Calculated properties

Task: estimate the r²SCAN+rVV10 result for amorphous titanium tantalum aluminum oxide (Ta/(Ti+Ta+Al) = 0.31, Al/(Ti+Ta+Al) = 0.2) (remark: a learned potential made the glass).
Answer: Born effective charge averaged over Al atoms 3.34 e, Born effective charge averaged over O atoms -2.41 e, Born effective charge averaged over Ta atoms 6.07 e and Born effective charge averaged over Ti atoms 4.92 e